According to DFT (r2SCAN), Zr3Ni4Si3Ge [Imm2] has a volume per atom of 14.3 Å³/atom.

At the PET-OMat-S (machine-learned potential) level, Al2GaP2As [Imm2] shows a volume per atom of 21.7 Å³/atom.

According to DFT (PBEsol), Pt₂In [P6₃/mmc] (under 5 GPa) has a volume per atom of 16.2 Å³/atom.

According to PET-OMAD-S (machine-learned potential), Zr₅WZn₂ [I4/mmm] has a volume per atom of 18.9 Å³/atom.

At the r²SCAN+D3(BJ) level, C₁₀H₆As₄Te₄ [Fmmm] shows a volume per atom of 19.4 Å³/atom.

At the DFT (r2SCAN) level, MnFe₄Pt₃ [Pm] shows a volume per atom of 13.7 Å³/atom.

According to PET-OMat-S (machine-learned potential), Mo₂FeTe₄ [P-1] has a volume per atom of 24.9 Å³/atom.

According to DFT (PBEsol), Ta₂Mo₂CN₃ [P3m1] (+0.5% uniaxial deformation along [0001]) has a volume per atom of 10.4 Å³/atom.